First-principles data

Calculations on the reaction Si-H + HCl → Si-Cl + H2 of one molecule with one Si-H bond in a-SiC:H with 42 at.% H (modeled as Si₄₀C₄₄H₆₀) (a single 1.51 Å bond taken as typical, Si under attack has 1 Si–H and 3 Si–C bonds, leaving H is bonded to 1 Si) with r²SCAN on r²SCAN+rVV10 geometries (remark: barely checked against measurements; the glass is a bond-switching model; probably about 0.2 eV too low, to judge by coupled cluster on molecules) yield a transition state energy E_TS (referenced to the free gas and pristine glass) of 1.95 eV and a reaction barrier measured from the molecule's most stable state beside the bond of 1.60 eV.
With RPBE//rev-vdW-DF2, we obtain for SiH₂CH₂CHCH₂ on δ-Ni₂Si(100), Ni-terminated, in the b < a < c axis setting (remark: the same calculation in rev-vdW-DF2 missed its lab check) an E_form (ref. CH₄(g), SiH₄(g), H₂(g)) of 1.73 eV.
With rev-vdW-DF2, we obtain for decomposition of surface-bound CO into carbon and O adatoms on Ru(0001) (remark: not checked against measurements) a ΔE of reaction with adsorbates at infinite separation of -0.25 eV.
With TASK, we obtain for H interstitial near the m-HfO₂(001)/a-SiO₂ interface (0.5 Å inside a-SiO₂ from interface 2, coordinated by 1 O (q = +1) or 2 Hf (q = -1)) (remark: one site in one model; the same calculation in HSE06 missed its lab check) a defect level (+1/-1) measured from the valence band edge of monoclinic HfO₂ of 3.75 eV.
Calculations on an O atom (bonded to 3 In and 1 Ga; 2.60 Å from the defect) at an O vacancy holding two H (charge 0; as two H on metals; the missing O was bonded to 3 In; nearest metals In at 2.1 Å, In at 2.1 Å, In at 2.1 Å, Ga at 3.2 Å and Zn at 3.7 Å) in In-Ga-Zn oxide (amorphous, 1:2:1 metal atomic ratio) with DFT-r2SCAN (remark: not checked against measurements; a learned potential made the glass; with the core hole its sign may differ) yield an O 1s binding energy shift in the initial-state approximation, relative to the O mean in the pristine film of 0.48 eV and an initial-state O 1s core-level binding energy shift relative to the same atom in the defect-free structure of 0.32 eV.
With LAK on r²SCAN geometries, we obtain for a Ga atom (bonded to 4 O; 3.65 Å from the defect) at an O vacancy (charge 0; the missing O was bonded to 3 In and 1 Zn; nearest metals In at 1.7 Å, Zn at 2.0 Å, In at 2.5 Å, In at 2.9 Å and In at 2.9 Å) in low-density amorphous structure of InGaZnO₄ at 5.53 grams per cubic centimetre (remark: such values missed their lab check; a learned potential made the glass) a ⁷¹Ga quadrupole coupling constant (C_Q) of 13.5 MHz.
Calculations on an oxygen-for-nitrogen substitution in zinc-blende BN (net magnetization 1 μB (q = 0), 0 μB (q = -1)) with HISS (remark: one charge is never the lowest (negative U)) yield a configuration-coordinate difference ΔQ between the q = 0 and q = -1 equilibrium geometries of 2.07 amu^½ Å and a largest single-atom relaxation between charge states 0 and -1 of 0.55 Å.
Calculations on interstitial O in a stack of monoclinic HfO2(010) between W(110) electrodes with 5.6 more O per nm² (in the electrode, 3.5 Å from interface 1, 9.4×10¹³ cm⁻²) with DFT-PBEsol (remark: one site in one model; includes a wider rearrangement of the stack; only its sign was checked against measurements) yield a ΔSBH for electrons (positive = increase in effective work function) of 0.00 eV.